Simulation summary

We ran PBEsol on r²SCAN+rVV10 geometries on a vacuum-separated HfO₂ (111) slab containing 5 cation layers and constructed from the monoclinic structure (space group P21/c) (49 Å² surface cell, 3 NH₃ added to each of the top and bottom faces) (remark: not checked against measurements) and found that its specific surface energy (mean of both faces, relative to the crystal and free NH3 at 0 K) is 0.34 J/m^2, its excess energy over the bulk monoclinic (P21/c) polymorph and free NH₃ molecules at 0 K is 104.4 meV per cation and its adsorption energy per NH₃ relative to the bare film (negative if favorable) is -1.069 eV.